Calculated properties

Compound  Space group  System  Method  DOS within ~0.4 eV of EF [states/eV per atom]
trigonal Ti2V5W5  P3m1, #156  neutral W antisite on the Ti site (14-fold site), 36-atom cell  rSCAN  1.072
Sc2NO  C2/c  -  BEEF-vdW  0.275
A15 Nb3Au  -  -  HSEsol  1.021
trigonal Pt3S2Se2Te2  P3m1, #156  As replacing Se (site 1 of 2), 1 in 8  r²SCAN+D3(BJ)  0.235